Crystal	Symmetry	Theory	Electron mass (along a) [m_e]	Electron mass (along b) [m_e]
potassium aluminum tungsten oxide K₅AlW₆O₂₂	C2	r2SCAN meta-GGA	2.5	2.5